Computed values

Within hybrid DFT (HSE06), an isolated sheet of Mo₂SeTe₃ (-0.5% uniaxial strain along the shortest lattice vector) is found to have a theoretical bandgap of 1.66 eV. Within DFT-PBEsol, BiCa₂NbO₆ (space group P4/mmm, #123) is found to have a formation energy of -2.20 eV/atom. Within DFT (r2SCAN), GeNiPtSi (space group Pmn2₁, #31) is found to have a density of states at the Fermi level of 0.259 states/eV per atom. alpha-cristobalite GeO2 (space group P41212) (+2% biaxial strain in the (001) plane) was studied in SCAN, where its theoretical smallest direct gap equals 3.470 eV. Experiment gives unstrained GeO2 (rutile, P42/mnm) an optical gap of 5.35 eV (direct-allowed transition). HfZrO₄ (HZO) (space group Pc, #7) (biaxially strained by +1% in the (100) plane) was studied in DFT (LDA), where its maximum first-shell bond length around oxygen equals 2.243 Å and its ε⊥ (normal to the (100) plane) equals -0.780 %. Cl₃Li₂N₃NaSc₃ (space group Cm, #8) (biaxially strained by +2.4% in the (010) plane) was studied in optB88-vdW, where its theoretical smallest direct gap equals 3.498 eV. An isolated sheet of Ge₂SSe₃ (using the Sn₂SSe₃ cell parameters) was studied in DFT-PBE (remark: doubtful), where its EA equals 5.82 eV. Within DFT-PBEsol, CsHf₂InO₆ (space group P4/mmm, #123) is found to have a theoretical smallest direct gap of 0.423 eV.